DFT-LDA run on HfTa2Pt2S10 (C2/m), at 4.5 GPa finished: density of electronic states g(E) within roughly 0.4 eV on either side of the Fermi level = 0.275 states/eV per atom
rVV10 run on Ta4ReTe10 (Cm) finished: density of electronic states g(E) within roughly 0.4 eV on either side of the Fermi level = 0.546 states/eV per atom
optB88-vdW run on Ir4Pt6Ni2CuAu3 (P1), at 6 GPa finished: density of electronic states g(E) within roughly 0.4 eV on either side of the Fermi level = 1.143 states/eV per atom
vdW-DF2 run on La2IrO5 (I4/m), at 10 GPa finished: density of electronic states g(E) within roughly 0.4 eV on either side of the Fermi level = 0.559 states/eV per atom
HSE06 hybrid DFT run on SrAuIn (Pnma), +2.25% biaxial strain in the (001) plane finished: density of electronic states g(E) within roughly 0.4 eV on either side of the Fermi level = 0.406 states/eV per atom, energy relative to the unstrained structure = 4.202 meV atom⁻¹, half-trace of the in-plane stress tensor (compression negative) = 1.107 GPa
HSE06 hybrid DFT run on AlAs (I4/mmm) finished: density of electronic states g(E) within roughly 0.4 eV on either side of the Fermi level = 0.272 states/eV per atom
r2SCAN meta-GGA run on TaTiPt10 (C2/m) finished: density of electronic states g(E) within roughly 0.4 eV on either side of the Fermi level = 0.745 states/eV per atom
HSE06 hybrid DFT run on Mn2GaS4 (Fd-3m) (remark: not the ground state) finished: density of electronic states g(E) within roughly 0.4 eV on either side of the Fermi level = 0.257 states/eV per atom, near-E_F spin polarization = 99.84 %, max. atomic spin moment m_s = 4.382 Bohr magnetons
optB86b-vdW run on MoFeGa (Imm2), spins parallel finished: density of electronic states g(E) within roughly 0.4 eV on either side of the Fermi level = 0.734 states/eV per atom, max. atomic spin moment m_s = 0.000 Bohr magnetons
DFT (PBEsol) run on Sr7In3O2 (Cmmm), -1% uniaxial strain along [100] finished: density of electronic states g(E) within roughly 0.4 eV on either side of the Fermi level = 0.467 states/eV per atom, energy relative to the unstrained structure = 0.501 meV atom⁻¹, axial stress under uniaxial loading (tensile positive) = -0.536 GPa
r2SCAN meta-GGA run on Mo4GaTe4Se4 (F-43m) finished: density of electronic states g(E) within roughly 0.4 eV on either side of the Fermi level = 0.515 states/eV per atom, near-E_F spin polarization = -23.36 %, max. atomic spin moment m_s = 0.223 Bohr magnetons
HSE06 hybrid DFT run on HfZrPd12In2 (I4/mmm) finished: density of electronic states g(E) within roughly 0.4 eV on either side of the Fermi level = 0.197 states/eV per atom
HSE06 hybrid DFT run on CrPd8 (I4/mmm), spins alternating (001) planes finished: density of electronic states g(E) within roughly 0.4 eV on either side of the Fermi level = 0.714 states/eV per atom, max. atomic spin moment m_s = 3.490 Bohr magnetons
r2SCAN meta-GGA run on ordered ScHf2.5Zr0.5N4 (I4/mmm), -3% biaxial strain in the (110) plane finished: density of electronic states g(E) within roughly 0.4 eV on either side of the Fermi level = 0.263 states/eV per atom, energy relative to the unstrained structure = 47.66 meV atom⁻¹, half-trace of the in-plane stress tensor (compression negative) = -23.48 GPa
SOGGA run on B6N3As2Sb (Cm) finished: density of electronic states g(E) within roughly 0.4 eV on either side of the Fermi level = 0.093 states/eV per atom
DFT (PBEsol) run on Ba4Ti3Se10 (I4/mmm) finished: density of electronic states g(E) within roughly 0.4 eV on either side of the Fermi level = 0.294 states/eV per atom
r²SCAN+D3(BJ) run on BiS (P-3m1) (remark: doubtful) finished: density of electronic states g(E) within roughly 0.4 eV on either side of the Fermi level = 0.136 states/eV per atom
r2SCAN meta-GGA run on NbMnFeGa (P-43m) finished: density of electronic states g(E) within roughly 0.4 eV on either side of the Fermi level = 0.590 states/eV per atom, near-E_F spin polarization = -31.55 %, max. atomic spin moment m_s = 3.515 Bohr magnetons
HSE06 hybrid DFT run on MoS2 (Pa-3), at 2 GPa finished: density of electronic states g(E) within roughly 0.4 eV on either side of the Fermi level = 0.033 states/eV per atom, max. atomic spin moment m_s = 2.222 Bohr magnetons
DFT-LDA run on Mo3Sb7 (Im-3m), +1% uniaxial strain along [001] finished: density of electronic states g(E) within roughly 0.4 eV on either side of the Fermi level = 0.831 states/eV per atom
AM05 run on NbTe (P63/mmc) finished: density of electronic states g(E) within roughly 0.4 eV on either side of the Fermi level = 0.707 states/eV per atom
DFT (PBEsol) run on TiCu2Al (Pm-3m) finished: density of electronic states g(E) within roughly 0.4 eV on either side of the Fermi level = 0.670 states/eV per atom, near-E_F spin polarization = 0.09 %, max. atomic spin moment m_s = 0.812 Bohr magnetons, configurational energy (Fm-3m ordering taken as zero) = 108.3 meV atom⁻¹
r2SCAN meta-GGA run on Mg2Pd5Ag3Au2 (Cm), at 2.5 GPa finished: density of electronic states g(E) within roughly 0.4 eV on either side of the Fermi level = 0.331 states/eV per atom
HSE06 hybrid DFT run on Hf3NbSe7Te (P3m1) finished: density of electronic states g(E) within roughly 0.4 eV on either side of the Fermi level = 0.206 states/eV per atom
BEEF-vdW run on TaNbMn (Imma), spins ferromagnetic finished: density of electronic states g(E) within roughly 0.4 eV on either side of the Fermi level = 0.948 states/eV per atom, near-E_F spin polarization = 13.92 %, max. atomic spin moment m_s = 0.942 Bohr magnetons
N12 run on Fe5Ni4Si3 (C2/m) finished: density of electronic states g(E) within roughly 0.4 eV on either side of the Fermi level = 0.869 states/eV per atom, near-E_F spin polarization = -26.30 %, max. atomic spin moment m_s = 2.371 Bohr magnetons
HSE06 hybrid DFT run on In8N3As4Bi (P3m1) finished: density of electronic states g(E) within roughly 0.4 eV on either side of the Fermi level = 0.096 states/eV per atom
r2SCAN meta-GGA run on CaLaGdCu6 (P63/mmc) finished: density of electronic states g(E) within roughly 0.4 eV on either side of the Fermi level = 0.591 states/eV per atom, near-E_F spin polarization = 4.43 %, highest Γ-point phonon frequency of the simulation cell = 220.8 cm-1, max. atomic spin moment m_s = 7.216 Bohr magnetons
r²SCAN+SOC run on ZrNbMo2Cr4C4 (I4mm), at 2.5 GPa finished: density of electronic states g(E) within roughly 0.4 eV on either side of the Fermi level = 0.597 states/eV per atom
r2SCAN meta-GGA run on CoPt12Pd3 (P4/mmm) finished: density of electronic states g(E) within roughly 0.4 eV on either side of the Fermi level = 1.256 states/eV per atom, near-E_F spin polarization = -13.62 %, max. atomic spin moment m_s = 2.290 Bohr magnetons
rev-vdW-DF2 run on ordered MgYRh2Sn0.5Si1.5 (P-1), P-1 order with 42% unlike pairs finished: density of electronic states g(E) within roughly 0.4 eV on either side of the Fermi level = 0.465 states/eV per atom
DFT (PBEsol) run on HfNb3In2 (P1), -3% biaxial strain in the (001) plane finished: density of electronic states g(E) within roughly 0.4 eV on either side of the Fermi level = 0.745 states/eV per atom, energy relative to the unstrained structure = 25.71 meV atom⁻¹, half-trace of the in-plane stress tensor (compression negative) = -7.595 GPa